Relaxed structures from a DFT study of randomly placed Zr atoms on Cu sites in Cu (Fm-3m); 2.9 per 100 lattice sites

They can include metastable forms, forms that only their symmetry keeps from distorting, and reference structures, such as a clean host or a free molecule. Many lattices were held, and may come from another functional. Learned potentials proposed many of the starting structures, and made any amorphous part.

A periodic cell (202 Cu and 6 Zr atoms), relaxed in PBEsol with the lattice free:
208
Lattice="3.5661 -8.9847 9.0037 3.5796 -7.2001 -10.8222 12.5375 5.4098 -0.0035" pbc="T T T"
Cu 10.829 -5.346 -8.988
Cu 8.993 -3.518 -8.959
Cu 12.529 -3.491 -8.98
Cu 16.181 -3.525 -8.959
Cu 14.359 -1.777 -8.986
Cu 5.311 -7.078 -8.913
Cu 7.201 -5.28 -8.884
Cu 3.557 -7.194 -7.164
Cu 7.181 -7.138 -7.174
Cu 5.389 -5.353 -7.197
Cu 9.014 -5.362 -7.175
Cu 10.76 -3.572 -7.196
Cu 7.201 -3.544 -7.184
Cu 12.522 -1.769 -7.212
Cu 14.314 0.021 -7.185
Cu 5.289 -9.036 -7.099
Cu 9.033 -9.021 -7.122
Cu 10.773 -7.211 -7.133
Cu 12.469 -5.409 -7.111
Cu 16.155 -5.438 -7.089
Cu 14.316 -3.564 -7.145
Cu 3.627 -5.425 -5.496
Cu 5.425 -3.591 -5.468
Cu 7.234 -1.789 -5.472
Cu 12.438 0.026 -5.501
Cu 8.946 -10.817 -5.401
Cu 7.164 -9.011 -5.45
Cu 10.765 -9.012 -5.358
Cu 5.39 -7.209 -5.42
Cu 8.956 -7.206 -5.397
Cu 12.531 -7.221 -5.351
Cu 16.104 -7.225 -5.366
Cu 7.186 -5.383 -5.407
Cu 10.712 -5.414 -5.361
Cu 14.308 -5.413 -5.402
Cu 8.975 -3.595 -5.418
Cu 12.499 -3.612 -5.39
Cu 16.085 -3.609 -5.356
Cu 10.735 -1.796 -5.431
Cu 14.281 -1.844 -5.438
Cu 5.383 -10.834 -5.341
Cu 3.673 -3.644 -3.768
Cu 5.391 -5.436 -3.654
Cu 5.482 -1.816 -3.736
Cu 7.253 -0.015 -3.731
Cu 8.959 -12.571 -3.626
Cu 7.178 -10.801 -3.602
Cu 10.698 -10.758 -3.591
Cu 14.332 -10.796 -3.602
Cu 5.399 -9.032 -3.622
Cu 8.924 -8.996 -3.617
Cu 12.537 -9.007 -3.573
Cu 16.118 -8.98 -3.589
Cu 3.627 -7.264 -3.623
Cu 7.158 -7.226 -3.631
Cu 10.733 -7.214 -3.598
Cu 14.32 -7.197 -3.588
Cu 17.886 -7.173 -3.59
Cu 8.921 -5.439 -3.607
Cu 12.525 -5.405 -3.606
Cu 16.094 -5.39 -3.604
Cu 10.687 -3.66 -3.61
Cu 7.195 -3.615 -3.642
Cu 14.294 -3.586 -3.6
Cu 12.425 -1.884 -3.608
Cu 8.974 -1.817 -3.649
Cu 10.748 -0.006 -3.632
Zr 14.27 -0.001 -3.634
Cu 12.393 1.871 -3.636
Cu 5.438 -0.016 -1.985
Cu 5.49 -3.708 -1.855
Zr 3.545 -1.911 -1.876
Cu 7.171 -1.796 -1.862
Cu 7.183 -16.12 -1.792
Cu 8.823 -14.227 -1.782
Cu 10.723 -12.594 -1.794
Cu 7.105 -12.503 -1.791
Cu 5.346 -10.761 -1.805
Cu 8.95 -10.791 -1.791
Cu 12.522 -10.771 -1.791
Cu 16.165 -10.711 -1.798
Cu 7.162 -9.004 -1.814
Cu 10.729 -8.997 -1.807
Cu 14.33 -8.979 -1.803
Cu 17.924 -8.942 -1.782
Cu 5.388 -7.218 -1.827
Cu 8.964 -7.234 -1.813
Cu 12.521 -7.19 -1.814
Cu 16.113 -7.171 -1.802
Cu 7.197 -5.476 -1.821
Cu 3.643 -5.421 -1.816
Cu 10.715 -5.414 -1.815
Cu 14.313 -5.386 -1.823
Cu 8.916 -3.63 -1.82
Cu 12.499 -3.634 -1.805
Cu 16.114 -3.589 -1.818
Cu 10.694 -1.89 -1.826
Cu 14.295 -1.873 -1.776
Cu 8.982 -0.062 -1.84
Cu 12.389 -0.058 -1.767
Cu 10.69 1.826 -1.786
Cu 14.181 1.764 -1.779
Cu 12.507 3.644 -1.845
Cu 14.393 -12.441 -1.749
Cu 14.284 -0.061 -0.058
Cu 12.504 1.764 -0.054
Cu 7.107 -14.321 0.046
Cu 8.935 -12.537 0.032
Cu 7.153 -10.761 0.008
Cu 10.738 -10.767 0
Cu 14.319 -10.698 0.012
Cu 5.371 -8.975 -0.027
Cu 8.951 -8.989 -0.005
Cu 12.501 -8.96 -0.031
Cu 16.129 -8.956 -0.004
Cu 3.579 -7.199 -0.032
Cu 7.173 -7.219 -0.01
Cu 10.732 -7.19 -0.013
Cu 14.307 -7.161 -0.035
Cu 17.889 -7.138 0.002
Cu 5.415 -5.449 -0.003
Cu 8.955 -5.426 -0.012
Cu 12.5 -5.382 -0.031
Cu 16.097 -5.356 -0.029
Cu 3.553 -3.772 0.001
Cu 7.188 -3.654 -0.023
Cu 10.692 -3.603 -0.009
Cu 14.306 -3.615 -0.007
Cu 5.473 -1.891 -0.022
Cu 1.649 -1.808 0.01
Cu 8.881 -1.827 -0.016
Cu 12.487 -1.846 -0.03
Cu 10.656 -0.082 -0.028
Cu 7.104 -0.008 0.013
Zr 3.63 0.213 -0.003
Cu 8.953 1.828 0.016
Cu 10.8 3.695 -0.018
Cu 5.482 2.01 0.105
Cu 14.288 -8.935 1.735
Cu 16.095 -7.143 1.735
Cu 14.289 -5.362 1.75
Cu 7.15 -12.54 1.803
Cu 8.953 -10.755 1.802
Cu 5.358 -10.736 1.759
Cu 12.56 -10.746 1.778
Cu 7.16 -8.978 1.798
Cu 10.755 -8.969 1.788
Cu 5.349 -7.195 1.771
Cu 8.977 -7.205 1.799
Cu 12.518 -7.155 1.766
Cu 3.544 -5.432 1.821
Cu 7.21 -5.444 1.781
Cu 10.732 -5.374 1.779
Cu 1.639 -3.736 1.814
Cu 5.436 -3.743 1.807
Cu 8.921 -3.598 1.785
Cu 12.502 -3.567 1.765
Cu 16.114 -3.573 1.758
Cu 7.109 -1.86 1.833
Cu 10.678 -1.794 1.783
Cu 14.34 -1.828 1.757
Cu 12.533 -0.158 1.786
Cu 8.854 -0.078 1.831
Zr 3.557 -1.899 1.858
Cu 5.489 0.068 1.922
Zr 10.77 1.781 1.862
Cu 12.569 -8.956 3.541
Cu 7.126 -7.167 3.536
Cu 14.323 -7.137 3.511
Cu 17.856 -7.109 3.493
Cu 12.539 -5.332 3.544
Cu 16.046 -5.341 3.515
Cu 10.729 -3.531 3.548
Cu 14.307 -3.55 3.55
Cu 7.145 -10.75 3.6
Cu 5.341 -8.973 3.572
Cu 8.957 -8.972 3.571
Cu 3.564 -7.189 3.587
Cu 10.771 -7.149 3.589
Cu 5.368 -5.42 3.601
Cu 8.962 -5.356 3.557
Cu 7.163 -3.611 3.601
Cu 8.921 -1.818 3.631
Cu 12.525 -1.81 3.612
Cu 14.294 -0.041 3.62
Cu 3.552 -3.719 3.692
Cu 10.723 -0.094 3.698
Cu 5.24 -10.82 5.287
Cu 7.125 -8.925 5.335
Cu 8.919 -7.134 5.253
Cu 12.638 -7.135 5.295
Cu 7.159 -5.341 5.343
Cu 10.764 -5.259 5.292
Cu 16.075 -3.549 5.346
Cu 5.345 -7.154 5.366
Cu 3.562 -5.432 5.444
Cu 14.295 -5.291 5.361
Cu 8.936 -3.57 5.398
Cu 12.542 -3.529 5.388
Cu 14.322 -1.769 5.402
Cu 10.727 -1.827 5.465
Cu 5.267 -8.9 7.112
Cu 7.206 -7.083 7.066
Zr 10.764 -7.089 7.123
Cu 3.558 -7.126 7.225
Cu 8.889 -5.262 7.195
Cu 12.631 -5.249 7.195
Cu 14.382 -3.488 7.196

A periodic cell (202 Cu and 6 Zr atoms), relaxed in PBEsol with the lattice free:
208
Lattice="3.5782 -7.2021 -10.7916 -10.7764 3.5815 -7.1952 7.1885 10.793 -3.5796" pbc="T T T"
Cu 0.001 7.152 -21.539
Cu -3.568 1.763 -19.743
Cu -1.842 3.596 -19.722
Cu -0.035 5.38 -19.725
Cu -3.618 3.569 -17.966
Cu -1.84 5.384 -17.964
Cu -0.046 7.172 -17.959
Cu -5.437 -1.801 -17.945
Cu -3.609 -0.041 -17.934
Cu -1.869 1.759 -17.908
Cu -0.06 3.589 -17.924
Cu 1.739 5.382 -17.897
Cu -7.219 -1.826 -16.187
Cu -5.421 -0.028 -16.172
Cu -3.644 1.772 -16.159
Cu -0.023 1.784 -16.169
Cu 3.619 1.774 -16.167
Cu -1.843 3.567 -16.187
Cu 1.796 3.57 -16.183
Cu 5.403 3.574 -16.174
Cu -3.637 5.382 -16.211
Cu -0.063 5.367 -16.181
Cu 3.616 5.381 -16.191
Cu -1.878 7.177 -16.215
Cu 1.764 7.16 -16.172
Cu -0.087 8.976 -16.222
Cu -5.447 -3.627 -16.142
Cu -3.639 -1.821 -16.124
Cu -1.88 -0.03 -16.103
Cu 1.804 5.325 -14.47
Cu -0.114 7.148 -14.475
Cu 3.676 7.221 -14.478
Cu 1.714 8.983 -14.548
Cu -3.631 -3.647 -14.388
Cu -5.445 -1.83 -14.387
Cu -7.256 -0.025 -14.445
Cu 0.048 0.027 -14.412
Cu 3.613 -0.008 -14.376
Cu -5.445 1.795 -14.432
Cu -1.812 1.798 -14.416
Cu 1.823 1.797 -14.403
Cu 5.405 1.777 -14.377
Cu -3.651 3.6 -14.447
Cu -0.006 3.568 -14.425
Cu 3.619 3.57 -14.408
Cu 7.167 3.602 -14.374
Cu -1.856 5.33 -14.434
Cu 5.389 5.388 -14.398
Cu -3.631 7.155 -14.41
Cu -1.859 8.98 -14.389
Cu 0.023 -3.599 -14.336
Cu -1.788 -1.778 -14.34
Cu 1.82 -1.767 -14.349
Cu -3.637 -0.003 -14.346
Cu -3.592 -1.864 -12.696
Cu -5.482 0.004 -12.695
Cu -1.709 0.043 -12.666
Cu -3.639 1.864 -12.682
Cu -1.829 3.555 -12.657
Cu -1.82 7.087 -12.655
Cu -3.721 8.968 -12.698
Cu -0.053 9.037 -12.702
Cu -1.859 10.865 -12.668
Cu -0.021 -5.423 -12.564
Cu -1.756 -3.613 -12.642
Cu 1.804 -3.59 -12.559
Cu 0.034 -1.784 -12.602
Cu 1.8 0.026 -12.593
Cu 5.4 -0.007 -12.574
Cu -7.197 1.761 -12.634
Cu 0.037 1.836 -12.62
Cu 3.601 1.796 -12.601
Cu 7.179 1.793 -12.575
Cu -5.456 3.582 -12.618
Cu 1.824 3.614 -12.62
Cu 5.414 3.562 -12.605
Cu 8.959 3.595 -12.567
Cu -3.654 5.341 -12.64
Cu -0.043 5.298 -12.644
Cu 3.674 5.327 -12.611
Cu 7.174 5.388 -12.597
Cu -5.443 7.158 -12.632
Zr 1.82 7.198 -12.635
Cu 5.396 7.163 -12.596
Cu 3.6 -1.759 -12.539
Cu -7.213 0.011 -10.858
Cu -9.015 1.797 -10.85
Cu -1.831 5.326 -10.876
Cu 1.806 -5.423 -10.797
Cu 0.022 -3.644 -10.825
Cu 3.572 -3.591 -10.79
Cu -1.695 -1.85 -10.829
Cu 1.78 -1.784 -10.804
Cu 5.38 -1.807 -10.778
Zr -3.572 0.012 -10.835
Cu -0.01 0.031 -10.812
Cu 3.581 0.015 -10.799
Cu -5.481 1.837 -10.795
Cu 1.798 1.811 -10.81
Cu 5.395 1.786 -10.815
Cu -1.705 1.905 -10.815
Cu -7.258 3.586 -10.797
Cu -3.629 3.575 -10.847
Cu 0.049 3.626 -10.806
Cu 3.628 3.571 -10.811
Cu 7.15 3.602 -10.806
Cu 1.864 5.326 -10.77
Cu -5.478 5.35 -10.834
Cu 5.398 5.389 -10.785
Cu 8.941 5.388 -10.799
Cu -3.715 7.066 -10.844
Cu 0.001 7.119 -10.775
Cu 7.19 7.179 -10.795
Cu -5.35 8.972 -10.768
Zr -1.888 9.014 -10.848
Cu 3.66 7.183 -10.719
Cu 1.773 9.06 -10.709
Cu -0.015 10.799 -10.73
Cu -3.713 10.872 -10.74
Cu -1.805 12.532 -10.733
Cu 1.768 -3.612 -9.031
Cu 0.01 -1.838 -9.037
Cu 3.564 -1.807 -9.025
Cu -5.451 -0.101 -9.018
Cu -1.688 0.04 -8.967
Cu 1.789 0.001 -9.036
Cu 5.36 -0.01 -9.022
Cu -7.275 1.772 -9.027
Cu 0.025 1.845 -8.97
Cu 3.63 1.783 -9.042
Cu -3.54 1.927 -9.031
Cu 1.872 3.547 -8.999
Cu -8.99 3.568 -8.956
Cu -5.501 3.606 -9.049
Cu 5.38 3.591 -9.007
Cu -1.765 3.693 -8.988
Cu -3.735 5.247 -8.99
Cu 0.132 5.324 -8.99
Cu 3.599 5.386 -8.999
Cu 7.162 5.4 -8.993
Cu 1.793 7.181 -9.005
Cu 5.422 7.208 -8.971
Cu 3.588 8.954 -8.97
Cu -3.467 -1.808 -8.945
Cu -7.18 5.394 -8.922
Cu -5.374 7.14 -8.943
Cu -3.712 9.006 -8.865
Cu 0.049 9.005 -8.883
Cu -1.841 10.797 -8.871
Cu 1.857 10.76 -8.859
Cu -0.071 12.565 -8.881
Zr -1.864 7.036 -8.834
Cu 1.877 1.784 -7.264
Cu 5.342 5.399 -7.251
Cu -1.73 -1.836 -7.195
Cu 1.785 -1.82 -7.236
Cu -3.513 -0.059 -7.222
Cu 0.048 -0.052 -7.242
Cu 3.578 -0.017 -7.242
Zr -5.353 1.82 -7.15
Cu -1.846 1.833 -7.235
Cu 5.344 1.784 -7.217
Cu 0.069 3.638 -7.216
Cu 3.605 3.592 -7.212
Cu 1.869 5.392 -7.173
Cu 3.607 7.193 -7.19
Cu 7.16 7.215 -7.207
Cu 5.389 8.984 -7.169
Cu -7.289 3.617 -7.136
Cu -3.526 3.687 -7.11
Cu -5.429 5.316 -7.118
Cu 0.137 7.153 -7.082
Cu -1.807 9.026 -7.12
Cu 1.856 8.954 -7.115
Cu 0.024 10.781 -7.133
Cu 3.631 10.764 -7.13
Cu -1.707 5.305 -7.004
Cu -3.725 7.138 -7.037
Cu 1.759 -3.594 -5.421
Cu -0.002 -1.775 -5.411
Cu -1.834 -0.076 -5.386
Cu 1.864 -0.063 -5.428
Zr 0.035 1.802 -5.366
Cu 3.544 1.792 -5.404
Cu 1.909 3.669 -5.361
Cu 3.665 5.427 -5.369
Cu -1.752 7.191 -5.41
Cu 5.387 7.22 -5.387
Cu 3.622 8.983 -5.354
Cu -3.463 1.792 -5.292
Cu -5.382 3.646 -5.265
Cu -1.808 3.633 -5.265
Cu -3.602 5.417 -5.297
Cu 0.08 5.354 -5.314
Cu 1.878 7.163 -5.316
Cu 7.168 8.994 -5.344
Cu 5.399 10.774 -5.336
Cu -5.356 1.788 -3.597
Cu 3.633 3.614 -3.553
Cu 0.007 -0.065 -3.52
Cu -1.791 1.78 -3.453
Cu 1.87 1.829 -3.494
Cu 0.048 3.664 -3.472
Cu 1.858 5.404 -3.531
Cu 3.644 7.188 -3.547
Cu 5.352 9.04 -3.55
Cu 0.036 1.791 -1.773
Cu 1.83 3.613 -1.737

A periodic cell (202 Cu and 6 Zr atoms), relaxed in PBEsol with the lattice free:
208
Lattice="-0.0021 7.1432 10.7291 -0.0031 -10.7135 7.1518 14.5587 0.0015 -0.0037" pbc="T T T"
Cu 0.014 -1.797 1.669
Zr 3.754 -1.763 1.715
Cu 10.829 -1.793 1.731
Cu 1.773 0.108 1.727
Cu 12.697 0.067 1.722
Cu 7.246 -1.768 1.788
Cu 9.074 0.005 1.78
Cu 5.587 0.1 1.78
Cu 1.883 -5.367 3.589
Cu 14.538 -3.759 3.612
Cu 3.729 -3.666 3.637
Cu 7.313 -3.561 3.586
Cu 10.796 -3.603 3.588
Cu 9.101 -1.778 3.585
Zr 12.742 -1.805 3.579
Cu 7.322 -0.003 3.596
Cu 10.828 0.043 3.585
Cu 14.516 0.178 3.604
Cu 1.847 1.809 3.599
Cu 5.551 1.785 3.599
Cu 9.074 1.817 3.607
Cu 12.63 1.765 3.597
Cu 12.613 -5.272 3.658
Zr 1.731 -1.792 3.688
Cu 5.538 -1.783 3.657
Cu 3.709 0.101 3.661
Cu 12.679 -7.129 5.336
Cu 9.06 -7.154 5.382
Cu 5.517 -7.121 5.361
Cu 3.706 -5.381 5.424
Cu 7.312 -5.363 5.365
Cu 10.836 -5.36 5.391
Cu 5.515 -3.592 5.388
Cu 9.07 -3.574 5.394
Cu 3.74 -1.801 5.41
Cu 7.318 -1.784 5.401
Cu 10.839 -1.787 5.442
Cu 5.505 0.023 5.384
Cu 9.09 0.011 5.39
Cu 3.669 1.817 5.429
Cu 7.3 1.798 5.385
Cu 10.888 1.805 5.396
Cu 14.521 1.819 5.431
Cu 1.818 3.502 5.444
Cu 5.482 3.556 5.384
Cu 12.703 3.568 5.379
Cu 1.849 -7.01 5.475
Cu 14.524 -5.356 5.472
Cu 1.834 -3.709 5.501
Cu 12.683 -3.612 5.501
Cu 1.813 0.132 5.477
Cu 12.694 0.067 5.472
Cu 14.5 -1.783 5.565
Cu 1.823 -8.947 7.028
Cu 5.539 -8.911 7.146
Cu 9.088 -8.925 7.142
Cu 12.654 -8.902 7.131
Cu 10.869 -7.152 7.149
Cu 14.516 -7.162 7.149
Cu 5.531 -5.37 7.147
Cu 1.874 -1.762 7.109
Cu 3.685 -0.004 7.132
Cu 7.278 0.005 7.147
Cu 7.303 3.575 7.142
Cu 3.698 -7.166 7.181
Cu 7.291 -7.145 7.165
Cu 9.074 -5.369 7.174
Cu 12.653 -5.422 7.158
Cu 3.696 -3.582 7.162
Cu 7.286 -3.581 7.171
Cu 10.862 -3.592 7.187
Cu 14.536 -3.595 7.21
Cu 5.514 -1.786 7.173
Cu 9.066 -1.792 7.193
Cu 12.662 -1.774 7.204
Cu 10.878 0.016 7.185
Cu 14.544 0.042 7.209
Cu 1.823 1.818 7.245
Cu 5.488 1.788 7.159
Cu 9.09 1.797 7.154
Cu 12.707 1.83 7.209
Cu 3.661 3.584 7.189
Cu 10.894 3.585 7.152
Cu 14.531 3.596 7.175
Cu 1.836 -5.378 7.312
Cu 3.683 -8.983 8.917
Cu 10.857 -8.923 8.943
Cu 14.491 -8.913 8.888
Cu 1.823 -7.31 8.858
Cu 5.498 -7.174 8.947
Cu 12.67 -7.178 8.944
Cu 3.753 -5.379 8.885
Cu 14.452 -5.407 8.876
Cu 5.493 -3.572 8.942
Cu 12.693 -3.613 8.897
Cu 1.846 -3.476 8.887
Cu -0.001 -1.783 8.9
Cu 3.689 -1.775 8.929
Cu 10.857 -1.802 8.935
Cu 1.868 -0.034 8.903
Cu 5.484 -0.001 8.928
Cu 9.052 0.002 8.907
Cu 12.709 0.003 8.939
Cu 3.669 1.747 8.891
Cu 7.289 1.786 8.918
Cu 10.883 1.809 8.92
Cu 14.554 1.814 8.921
Cu 1.822 3.623 8.921
Cu 5.5 3.56 8.907
Cu 9.091 3.586 8.913
Cu 12.701 3.634 8.921
Cu 7.33 5.372 8.878
Cu 10.875 5.37 8.941
Cu 14.504 5.359 8.929
Cu 7.349 -8.889 8.956
Cu 9.102 -7.127 8.955
Cu 7.277 -5.371 8.96
Cu 10.896 -5.372 8.954
Cu 9.074 -3.593 8.952
Cu 7.289 -1.794 8.951
Cu 3.677 5.362 8.954
Cu 12.676 -1.83 10.611
Cu 0.047 -0.003 10.619
Cu 10.825 0.006 10.64
Cu 1.837 1.794 10.624
Cu 12.712 1.831 10.599
Cu 3.683 3.492 10.61
Cu 5.583 5.361 10.618
Cu 3.733 -7.237 10.725
Cu 14.464 -7.249 10.722
Cu 7.282 -7.118 10.747
Cu 10.889 -7.134 10.739
Zr 1.821 -5.431 10.658
Cu 5.448 -5.363 10.737
Cu 9.085 -5.355 10.735
Cu 12.736 -5.378 10.722
Cu 7.268 -3.582 10.733
Cu 10.898 -3.599 10.71
Cu 14.499 -3.557 10.661
Cu 3.711 -3.527 10.708
Cu 1.843 -1.8 10.73
Cu 5.513 -1.76 10.712
Cu 9.078 -1.806 10.722
Cu 3.66 0.014 10.699
Cu 7.304 0.001 10.709
Cu 5.497 1.769 10.689
Cu 9.078 1.797 10.691
Cu 7.302 3.564 10.684
Cu 10.869 3.583 10.695
Cu 14.545 3.57 10.667
Cu 1.791 5.337 10.69
Cu 9.049 5.367 10.701
Cu 12.685 5.348 10.75
Cu -0.005 -1.849 12.414
Cu 1.805 0.093 12.426
Cu 1.831 3.495 12.449
Cu 12.704 3.469 12.433
Cu 9.095 -7.123 12.522
Cu 7.261 -5.361 12.514
Cu 14.491 -5.376 12.546
Cu 10.914 -5.343 12.501
Cu 1.863 -3.589 12.509
Cu 5.469 -3.565 12.513
Cu 9.063 -3.6 12.502
Cu 12.72 -3.549 12.489
Cu 10.854 -1.862 12.498
Cu 7.281 -1.783 12.504
Cu 3.704 -1.746 12.46
Cu 5.495 0.027 12.487
Cu 9.123 -0.027 12.496
Zr 12.704 0.016 12.497
Cu 7.336 1.744 12.489
Cu 0.037 1.83 12.457
Cu 3.678 1.815 12.474
Cu 10.802 1.85 12.489
Cu 5.579 3.484 12.486
Cu 9.026 3.605 12.496
Cu 3.705 -5.386 12.566
Cu 5.51 -5.369 14.317
Cu 1.818 -5.342 14.274
Cu 9.108 -5.341 14.273
Cu 12.661 -5.348 14.3
Cu 3.704 -3.601 14.324
Cu 7.279 -3.558 14.278
Cu 10.904 -3.57 14.301
Cu 14.494 -3.628 14.31
Cu 5.457 -1.767 14.278
Cu 9.085 -1.804 14.287
Zr 1.807 -1.708 14.341
Cu 7.292 -0.023 14.286
Cu 3.739 0.096 14.279
Cu 5.555 1.788 14.299
Cu 9.049 1.764 14.299
Cu 12.746 -1.844 14.355
Cu 10.824 -0.007 14.354
Cu 14.529 0.154 14.391
Cu 1.808 -3.654 16.11
Cu 9.089 -3.56 16.07
Cu 12.696 -3.601 16.126
Cu 5.508 -3.549 16.06
Cu 7.288 -1.775 16.064
Cu 10.887 -1.794 16.085
Cu 3.743 -1.703 16.102
Cu 14.463 -1.775 16.154
Cu 3.68 -3.48 17.762
Cu 10.873 -3.567 17.868
Cu 14.521 -3.559 17.853
Cu 7.308 -3.549 17.853
